Calculated properties

According to PBE0-D3(BJ) on r2SCAN+rVV10 geometries, the reaction Si-C + HF → Si-F + H-C of one molecule with one Si-C bond in CH₂-bridged OSG (SiCOH) with CH₂ at 25% of the bridging sites (modeled as Si₃₂C₁₆O₄₈H₃₂) (at one 1.86 Å bond picked for a low transition state, with the attacked Si bonded to 2 O and 2 C, and the leaving C to 2 H and 2 Si at angles of 105°, 106° and 126° to the bond) (remark: the glass is a bond-switching model) has a calculated zone-centre energy gap of the cell prior to the molecule's arrival of 7.17 eV, a calculated zone-center band gap of the supercell with the intact molecule next to the reaction site of 7.33 eV, a calculated HOMO–LUMO gap of the transition-state cell at Γ of 7.35 eV and a calculated supercell band gap at Γ in the product state of 7.17 eV.
According to PBE0-D3(BJ) on r2SCAN+rVV10 geometries, the reaction As-Se + H2O → As-OH + H-Se of one molecule with one As-Se bond in As₂Se₃ (amorphous) (at one 2.4 Å bond picked as typical, with the attacked As bonded to 3 Se, and the leaving Se to 1 Se and 1 As at an angle of 97° to the bond) (remark: a learned potential made the glass) has a calculated zone-centre energy gap of the cell prior to the molecule's arrival of 2.72 eV, a calculated zone-center band gap of the supercell with the intact molecule next to the reaction site of 2.69 eV, a calculated HOMO–LUMO gap of the transition-state cell at Γ of 2.57 eV and a calculated supercell band gap at Γ in the product state of 2.71 eV.
At the PBE0-D3(BJ) on r2SCAN+rVV10 geometries level, the reaction P-O + NH3 → P-NH2 + H-O of one molecule with one P-O bond in phosphosilicate glass (PSG) with P:Si = 1:8 (Si₃₂P₄O₇₄ model) (at one 1.55 Å bond picked as typical, with the attacked P bonded to 4 O, and the leaving O to 1 P and 1 Si at an angle of 147° to the bond) (remark: the glass is a bond-switching model) shows a calculated zone-centre energy gap of the cell prior to the molecule's arrival of 7.79 eV, a calculated zone-center band gap of the supercell with the intact molecule next to the reaction site of 6.67 eV, a calculated HOMO–LUMO gap of the transition-state cell at Γ of 6.56 eV and a calculated supercell band gap at Γ in the product state of 6.78 eV.
According to PBE0-D3(BJ) on r2SCAN+rVV10 geometries, the reaction Si-O + HF → Si-F + H-O of one molecule with one Si-O bond in amorphous Hf2Si2O5N2 (at one 1.6 Å bond picked for a low transition state, with the attacked Si bonded to 3 O and 1 N, and the leaving O to 1 Si and 1 Hf at an angle of 137° to the bond) (remark: a learned potential made the glass; the attacked bond doesn't fully break) has a calculated supercell band gap at Γ in the product state of 5.00 eV.
At the PBE0-D3(BJ) on r2SCAN+rVV10 geometries level, the reaction Si-CH3 + NH3 → Si-NH2 + CH4 of one molecule with one Si-CH3 bond in a-SiC:H with 42 at.% H (modeled as Si₄₀C₄₄H₆₀) (at one 1.88 Å bond picked as typical, with the attacked Si bonded to 4 C, and the leaving C to 3 H and 1 Si at angles of 106°, 108° and 120° to the bond) (remark: the glass is a bond-switching model) shows a calculated zone-centre energy gap of the cell prior to the molecule's arrival of 4.47 eV, a calculated zone-center band gap of the supercell with the intact molecule next to the reaction site of 4.45 eV, a calculated HOMO–LUMO gap of the transition-state cell at Γ of 4.23 eV and a calculated supercell band gap at Γ in the product state of 4.46 eV.
At the PBE0-D3(BJ) on r2SCAN+rVV10 geometries level, the reaction Si-N + NH3 → Si-NH2 + H-N of one molecule with one Si-N bond in hydrogenated amorphous silicon carbonitride (SiCN:H) with 39% H (modelled as Si36N22C28H54) (at one 1.77 Å bond picked for a low transition state, with the attacked Si bonded to 3 N and 1 C, and the leaving N to 3 Si at angles of 118° and 122° to the bond) (remark: the glass is a bond-switching model) shows a calculated zone-centre energy gap of the cell prior to the molecule's arrival of 5.49 eV, a calculated zone-center band gap of the supercell with the intact molecule next to the reaction site of 5.43 eV, a calculated HOMO–LUMO gap of the transition-state cell at Γ of 5.45 eV and a calculated supercell band gap at Γ in the product state of 5.62 eV.
At the PBE0-D3(BJ) on r2SCAN+rVV10 geometries level, the reaction Si-O + H2O → Si-OH + H-O of one molecule with one Si-O bond in Si₃₀B₈O₇₂ model of borosilicate glass with four B for every 15 Si (at one 1.62 Å bond picked as typical, with the attacked Si bonded to 4 O, and the leaving O to 2 Si at an angle of 136° to the bond) (remark: the glass is a bond-switching model) shows a calculated zone-centre energy gap of the cell prior to the molecule's arrival of 8.25 eV, a calculated zone-center band gap of the supercell with the intact molecule next to the reaction site of 7.63 eV and a calculated supercell band gap at Γ in the product state of 8.27 eV.
At the PBE0-D3(BJ) on r2SCAN+rVV10 geometries level, the reaction Zr-O + HCl → Zr-Cl + H-O of one molecule with one Zr-O bond in ZrO₂ (amorphous) (at one 2.18 Å bond picked as typical, with the attacked Zr bonded to 7 O, and the leaving O to 3 Zr at angles of 102° and 103° to the bond) (remark: a learned potential made the glass; the molecule splits at another bond first; the attacked bond doesn't fully break) shows a calculated supercell band gap at Γ in the product state of 5.94 eV.